Simulation summary

Task: estimate the LAK on r2SCAN geometries result for an O atom (neighbours In at 2.07 Å (which has 4 O), In at 2.13 Å (4 O), In at 2.40 Å (6 O); 2.1 Å from the defect) at an O vacancy (charge +1; the missing O was bonded to 4 In; nearest metals In at 1.9 Å, In at 2.1 Å, In at 2.3 Å, In at 2.8 Å and Zn at 3.8 Å) in amorphous In-Ga-Zn-O (In:Ga:Zn = 3:1:1) (remark: not checked against measurements; a learned potential made the glass; the structure isn't a minimum in HSE06; this form is never the stable one in HSE06).
Answer: ¹⁷O isotropic hyperfine coupling constant -54.0 MHz, oxygen-17 principal hyperfine parameter A of smallest magnitude -40.5 MHz, ¹⁷O HFC tensor principal value of intermediate magnitude -41.6 MHz and largest-magnitude principal value of the ¹⁷O hyperfine tensor -79.8 MHz

Q: What does DFT (LDA) give for the noncentrosymmetric orthorhombic Pca2₁ polymorph of ZrO2 (epitaxially strained to the (001) plane of the polar phase at +2% biaxial strain, in its own lowest-energy orientation) (remark: not checked against measurements)?
A: The energy above the polar Pca2_1 film is -9.6 meV per formula unit.

Q: What does DFT (r2SCAN) give for Na on Mg's site next to a vacancy of O in MgO (Fm-3m) (in its lowest form at each charge) (remark: not checked against measurements)?
A: The relaxation volume in charge state -1 with the Fermi level at the valence band maximum is 7.4 Å3, the relaxation volume ΔV_rel of the -1 charge state, Fermi energy at the conduction band edge is -2.4 Å3, the biaxial strain coefficient of the defect formation energy ((001) plane, tensile positive), lowest value over all orientations, charge state -1, Fermi energy at the valence-band edge is -131 meV/%, the (dE_f/dε_∥)_max over orientations, (001) biaxial strain, tension positive, q = -1, EF = E_VBM is -94 meV/%, the minimum ∂E_form/∂ε over orientations, uniaxial tension along [110] with lateral relaxation, charge state -1, Fermi level at Ev is -62 meV/% and the strain coefficient of the formation energy (tension positive) for uniaxial loading along [110] with free lateral relaxation, most positive over orientations, charge -1, Fermi level at EV is -45 meV/%.

Q: What does hybrid DFT (HSE06) give for V_O–F complex near the a-Al2O3/a-InGaZnO4 interface (depth in a-InGaZnO4 = 1.5 Å, relative to interface 1) (remark: one site in one model; a nearby site is lower; a lower state of another sort isn't counted; a lower structure may be missing; not checked against measurements)?
A: The DFT reaction energy of passivation against F2 molecules, EF at mid-gap in amorphous InGaZnO4 (negative values exothermic) is -3.49 eV and the ΔE_pass for HF → passivated defect + 1/2 H2, EF at midgap of a-InGaZnO4 (negative = exothermic) is -0.59 eV.

Q: What does rev-vdW-DF2//r2SCAN+rVV10 give for HfCl4 adsorbed on a full inhibitor layer of butyl(dimethylamino)dimethylsilane (bound by SiMe2(nBu)(NMe2) → SiC8H20N* + ½ H2; 2.0 per nm²), less one molecule per cell, on pristine W(110) (1.48 nm² periodic slab model) (remark: not checked against measurements; it binds more strongly between the inhibitors)?
A: The molecular ΔE_ads (negative for binding) is -0.51 eV.

Task: estimate the r2SCAN + Landauer transport result for B at the Σ3 (111)[1-10] symmetric tilt grain boundary (coherent twin) in fcc Ir (interstitial, 5.21 solute atoms per nm²) (remark: this method missed its lab check on pure metals' clean boundaries; the solute hardly binds there; the solute's site lies off the boundary plane; may not be converged).
Answer: solute contribution to the specific grain boundary resistance 0.136 fΩ m², resistance–area product (RA) 0.234 fΩ m², average probability of electron reflection 30.7 % and Landauer–Büttiker conductance per unit area 1.312 ×10¹⁵ S/m²

Task: estimate the DFT (r2SCAN) result for a Zn atom (bonded to 3 O; 2.37 Å from the defect) at an O vacancy (charge 0; the missing O was bonded to 1 Ga and 2 Zn; nearest metals Ga at 1.4 Å, Zn at 1.6 Å, Zn at 2.4 Å, Zn at 3.2 Å and In at 3.5 Å) in amorphous InGaZnO4 with a low mass density of 5.24 g cm⁻³ (remark: such values missed their lab check; a learned potential made the glass).
Answer: ⁶⁷Zn NQCC (C_Q) 47.9 MHz and asymmetry parameter η of the electric field gradient tensor 0.61

Q: What does HSE06-D3(BJ)//r2SCAN+rVV10 give for the reaction N-H* + Hf(MeCp)2Me2 → N-Hf(MeCp)2Me* + CH4 (with that N pulled off the surface in the product's settled form, so that the unit has no bond to the surface; Hf(MeCp)2Me2 = dimethylbis(methylcyclopentadienyl)hafnium) on AlN(0001), with NH2 on three in four of the top Al atoms and NH3 on the rest (1.00 nm² cell) (remark: not checked against measurements; a product has no bond to the surface, and might desorb; the polar slab has an unscreened field)?
A: The final-state energy with products adsorbed, relative to reactants at infinite separation is -0.25 eV, the E(separated products) − E(separated reactants) is -0.02 eV, the ΔE_rxn (separated reactants → separated products, surface annealed) is -0.04 eV and the desorption energy of the gaseous by-product is 0.24 eV.

Task: estimate the DFT (r2SCAN) result for an O atom (bonded to 3 In; 3.27 Å from the defect) at an O vacancy (charge 0; the missing O was bonded to 3 In; nearest metals In at 1.5 Å, In at 1.8 Å, In at 3.0 Å, In at 3.6 Å and In at 3.7 Å) in In2O3 in the amorphous state (remark: such values missed their lab check; a learned potential made the glass).
Answer: ¹⁷O QCC (C_Q) 4.91 MHz and asymmetry parameter η of the electric field gradient tensor 0.58

Q: What does ωB97M-V//r2SCAN+rVV10 give for RuCp2 adsorbed on α-cristobalite SiO2(101) with 4.9 F per nm² (molecular adsorbate, areal density 0.61 nm⁻²) (remark: not checked against measurements)?
A: The ΔE_ads (negative means binding) is -0.50 eV.

Task: estimate the r2SCAN+rVV10 result for CH2/Cu(111), clean surface (molecular adsorbate, areal density 1.14 nm⁻²) (remark: this method missed its lab check).
Answer: ΔE_ads (negative means binding) -3.24 eV

Task: estimate the TASK on r2SCAN geometries result for bulk InP (F-43m) in which 1.56% of the phosphorus sites are occupied by carbon (impurity density 3.1×10²⁰ cm⁻³) (regular array of uncharged dopant atoms, r2SCAN+rVV10-optimized cell of the undoped host, spin-orbit effects omitted) (remark: not checked against measurements).
Answer: ratio of free-hole concentration to dopant concentration 1

Task: estimate the DFT (r2SCAN) result for vacancy-assisted Au migration in tetragonal TiAl3 (I4/mmm) (replacing aluminum, with an aluminum-site vacancy as its partner).
Answer: gold Bader net charge in the minimum-energy state -2.59 e, μ(Au) in the lowest-energy state 0.01 Bohr magnetons, relaxation volume in the lowest-energy state -1.1 Å3, d_min(Au-Al) in the lowest-energy configuration 2.68 Å and d_min(Au-Ti) in the lowest-energy configuration 2.81 Å

Q: What does PBEsol + transition-state theory with r2SCAN vibrations give for VSi2 (P6222) (stoichiometric crystal) (remark: the same calculation in r2SCAN missed its lab check on diffusion in compounds; leaves out a mechanism that could be faster; a lower path may exist)?
A: The Ea(V, ⊥ c, 300 °C) for net transport, non-tracer is 6.93 eV, the log10 of the mass-transport (not tracer) diffusion coefficient of V in cm²/s at 100 °C in the basal plane is -92.0, the log10 of the mass-transport (not tracer) diffusion coefficient of V in cm²/s at 300 °C in the basal plane is -59.3 and the log10 of the mass-transport (not tracer) diffusion coefficient of V in cm²/s at 400 °C in the basal plane is -50.3.

Q: What does LAK + Boltzmann transport with a constant relaxation time give for D019 MoRh3 (P63/mmc) (crystal structure from r2SCAN) (remark: the same calculation in r2SCAN missed its lab check on Hall coefficients for a constant mean free path)?
A: The weak-field ordinary Hall coefficient at 295 K with the magnetic field along the a axis is 3.12 ×10⁻¹⁰ m³/C, the normal Hall coefficient at 295 K in a weak magnetic field parallel to c (negative for n-type conduction) is 6.68 ×10⁻¹⁰ m³/C and the direction-averaged ordinary low-field Hall coefficient RH at 295 K (negative for electrons) is 4.31 ×10⁻¹⁰ m³/C.

Task: estimate the HSE06+rVV10 on r2SCAN+rVV10 geometries result for one Sb atom on free-standing pristine hexagonal bilayer SiO2 (remark: the same calculation in r2SCAN+rVV10 missed its lab check; the top is a crossing of two electronic states).
Answer: transition-state energy for penetration relative to the free atom 2.45 eV